First-principles data

Calculations on the (100) surface plane of Nb₆WPt (I4/mmm, No. 139) (4.6 Å thick layer) with r²SCAN yield a surface energy of 2.37 J/m2.

Calculations on the (010) surface plane of VFe₂Pd₆ (Fmmm, No. 69) (11.2 Å thick layer) with r²SCAN (remark: doubtful) yield a surface energy of 1.39 J/m2.

Calculations on the (101̄0) surface plane of TiRhP (P6̄2m, No. 189) (16.2 Å thick layer) with HSEsol (remark: doubtful: it includes the strain energy of another functional's geometry) yield a surface energy of 2.72 J/m2.

With r²SCAN+SOC, we obtain for the (101) surface plane of Cs₂PoCl₂Br₄ (I4/mmm, No. 139) (12.5 Å thick layer) (remark: doubtful: it includes the strain energy of another functional's geometry) a surface energy of 0.07 J/m2.

Calculations on the (001) surface plane of Au₈Cu (I4/mmm, No. 139) (7.9 Å thick layer) with BEEF-vdW (remark: doubtful: it includes the strain energy of another functional's geometry) yield a surface energy of 0.89 J/m2.

Calculations on the (101̄0) surface plane of Y₂NO (R3̄m, No. 166) (9.8 Å thick layer) with SevenNet-0 (machine-learned potential) yield a surface energy of 1.26 J/m2.

With LDA+SOC, we obtain for the (110) surface plane of NpSe (Fm3̄m, No. 225) (10.1 Å thick layer) (remark: doubtful: it includes the strain energy of another functional's geometry) a surface energy of 1.49 J/m2.

With LDA, we obtain for the (110) surface plane of CaNiIn₄ (Cmcm, No. 63) (12.7 Å thick layer) (remark: doubtful: it includes the strain energy of another functional's geometry) a surface energy of 1.01 J/m2.